Calculated properties

[DFT (r2SCAN)] TaMnNi5Rh (Pmmm): mean distance from Ni to its 12 nearest neighbours = 2.575 Å
[DFT-PBEsol] CuPt2Ni3Co4 (No. 8): mean distance from Ni to its 12 nearest neighbours = 2.550 Å, mean distance from Pt to its 12 nearest neighbours = 2.569 Å
[DFT (r2SCAN)] Mn2FePtNiPd7 (Cm): mean distance from Ni to its 12 nearest neighbours = 2.706 Å, mean distance from Pd to its 12 nearest neighbours = 2.730 Å
[DFT-PBEsol] Cu2Pd7Ni (No. 38): mean distance from Ni to its 12 nearest neighbours = 2.687 Å